First-principles data

Crystal, System, Method, Remark, Resonant phonon-scattering frequency [THz]
4H-silicon carbide, "iron dopant on a silicon site (FeSi), 4H phase, h site of the Si sublattice, -1 charge state, spin moment 5 μ_B", PBEsol (partly with r²SCAN force constants) + T-matrix, not checked against measurements; the defect's scattering is probably a little low; a weak resonance can come from the cell's size; leaves out scattering by the defect's spin or reorientation, 6.0